Computed values

| Compound | Case | Method | Remark | Result |
|---|---|---|---|---|
| unpassivated a-Al2O3 slab without adsorbates | HfCl4 adsorbed, 1.11 nm² cell | optB88-vdW//r²SCAN+rVV10 | not checked against measurements; one patch of a glass that a learned potential made | adsorption energy for molecular (undissociated) adsorption, negative if favorable -2.88 eV |
| pristine Cu(100) | ordered monolayer of the phosphonic acid C10H6F17O3P (R-PO(OH)2 → RPO3* + H2, R = 1H,1H,2H,2H-perfluorodecyl), 3.16 molecules per nm², 1 per cell | r²SCAN+rVV10 on rev-vdW-DF2 geometries | not checked against measurements | reaction energy per molecule relative to the uncoated surface and gas-phase molecules (negative = favorable) -2.51 eV; substrate workfunction (WF) before SAM deposition 4.66 eV |